Simulation summary

When a Ge atom (bonded to 3 Si at 2.41 to 2.65 Å and 1 Ge at 2.45 Å; 2.1 Å from the defect's centre; 0.9 Å into the Si0.5Ge0.5 from the interface) at a Ge vacancy (charge -2; 2.1 Å into the Si0.5Ge0.5 from the interface) in a stack of coherent epitaxial Si0.5Ge0.5 film on Si(001) is calculated with HSE06 ΔSCF (remark: atoms' shifts narrowly missed their lab check; one small model of the interface), the core-level Ge 2p binding-energy shift (relative to the same atom without the defect) is -0.88 eV.

We ran r2SCAN ΔSCF on the Ge-Mg pair (GeGa–MgGa) in hexagonal GaN (charge 0, atom: Ge with 4 N at 1.84 to 1.90 Å, part of the defect) (remark: such values missed their lab check) and found that its core-level Ge 2p binding-energy shift (relative to Ge on Ga's site at charge +1) is -0.49 eV, its initial-state part of the Ge 2p shift (relative to Ge on Ga's site at charge +1) is -0.50 eV and its final-state (screening) part of the Ge 2p shift (relative to Ge on Ga's site at charge +1) is 0.01 eV.

We ran HSE06 ΔSCF on r2SCAN geometries on Al on Ge's site next to Bi on Ge's site in diamond-cubic Ge (Fd-3m) (at the measured lattice, charge 0, atom: Ge with 1 Al at 2.42 Å and 3 Ge at 2.44 Å, 2.4 Å from the defect) (remark: such values missed their lab check; one k-point can split like atoms by about 0.3 eV) and found that its core-level Ge 2p binding-energy shift (relative to the perfect crystal) is -0.37 eV.